DFT results

e + BiO → Bi+ + O- + e (ion-pair production, gas phase) by ωB97M-V//ωB97X-D3(BJ) (remark: not checked against measurements; an atom's spin-orbit lowering may be too small) → thermodynamic threshold (T = 0 K) 9.27 eV
the gas-phase ion-pair formation e⁻ + Sn(OH)(Me-amd) → Sn(OH)⁺ + Me-amd⁻ + e⁻, Me-amd: N,N'-dimethylacetamidinato by r2SCAN-D4//ωB97X-D3(BJ) (remark: not checked against measurements) → thermodynamic threshold (T = 0 K) 8.58 eV